clean Mo(110), MoO2Cl2 adsorbed on a full inhibitor layer of hexanethiol (bound by HexSH → C6H13* + S* + ½ H2; 2.6 per nm²), less one molecule per cell,, 1.54 nm² supercell
functional: optB88-vdW//r2SCAN+rVV10
remark: not checked against measurements; the inhibitors move aside, over an unknown barrier
molecular adsorption energy (negative if bound): -4.22 eV

amorphous HfO2 surface bearing 6.7 OH groups per nm², (cyclopentadienyl)tris(dimethylamido)hafnium adsorbed on a full inhibitor layer of acetylacetone (enol) (bound by Hacac + OH* → C5H7O2* + H2O; 3.3 per nm²), less one molecule per cell,, 1.19 nm² supercell
functional: optB88-vdW//r2SCAN+rVV10
remark: not checked against measurements; one patch of a glass that a learned potential made
molecular adsorption energy (negative if bound): -0.97 eV

clean W(110), MoOF4 adsorbed on a full inhibitor layer of acetylacetone (enol) (bound by Hacac → C5H7O2* + ½ H2; 2.7 per nm²), 1.48 nm² supercell
functional: r2SCAN+rVV10
remark: not checked against measurements; the adsorbed precursor is ionized, so this holds only at about one per cell
molecular adsorption energy (negative if bound): -1.15 eV

amorphous Al2O3 surface bearing 7.2 OH groups per nm², MoO2Cl2 adsorbed on a full inhibitor layer of HCOOH (bound by HCOOH + OH* → CHO2* + H2O; 4.5 per nm²), 1.11 nm² supercell
functional: rev-vdW-DF2//r2SCAN+rVV10
remark: not checked against measurements; one patch of a glass that a learned potential made; the slab has a lower form
molecular adsorption energy (negative if bound): -0.83 eV

SiOCH model surface of methylated a-SiO2 (2.8 Si-CH3/nm², 1.4 OH/nm²), dicarbonyl(cyclopentadienyl)(ethyl)ruthenium adsorbed on a full inhibitor layer of (dimethylamino)trimethylsilane (bound by SiMe3(NMe2) + H* → SiC3H9* + C2H7N; 0.7 per nm²), 1.45 nm² supercell
functional: r2SCAN+rVV10
remark: not checked against measurements; one patch of a glass that a learned potential made; the slab may have a lower form
molecular adsorption energy (negative if bound): -0.62 eV

bare Ru(0001), HfCl4 adsorbed on a full inhibitor layer of N,N-dimethylaniline (bound by PhNMe2 → C8H10N* + ½ H2; 1.9 per nm²), 1.57 nm² cell
functional: optB88-vdW//r2SCAN+rVV10
remark: not checked against measurements
molecular adsorption energy (negative if bound): -0.69 eV

β-Si3N4(0001) with 6.0 OH and 6.0 NH per nm², carrying the product of O-H* + Ru(tmm)(CO)3 → O-Ru(CO)3(tmm·H)*, H2 adsorbed, 1.50 nm² supercell
functional: ωB97M-V//r2SCAN+rVV10
remark: not checked against measurements; the slab has a lower form
molecular adsorption energy (negative if bound): -0.09 eV

clean Cu(111), tetrakis(dimethylamido)zirconium adsorbed, 0.88 nm² supercell
functional: optB88-vdW//r2SCAN+rVV10
remark: not checked against measurements; crowded by its periodic images
molecular adsorption energy (negative if bound): -1.67 eV

clean C54-TiSi2(001) surface, MoCl5 adsorbed on a full inhibitor layer of trimethoxy(propyl)silane (bound by Si(nPr)(OMe)3 → SiC5H13O2* + CH3O*; 1.3 per nm²), 1.57 nm² supercell
functional: optB88-vdW//r2SCAN+rVV10
remark: not checked against measurements; includes a rearrangement of the surface; the inhibitors move aside, over an unknown barrier; the slab has a lower form
molecular adsorption energy (negative if bound): -5.04 eV

pristine TiN(100), bis(ethylcyclopentadienyl)ruthenium adsorbed on a full inhibitor layer of chlorotrimethylsilane (bound by SiMe3Cl → SiC3H9* + Cl*; 2.2 per nm²), less one molecule per cell,, 1.78 nm² supercell
functional: r2SCAN+rVV10
remark: not checked against measurements
molecular adsorption energy (negative if bound): -1.60 eV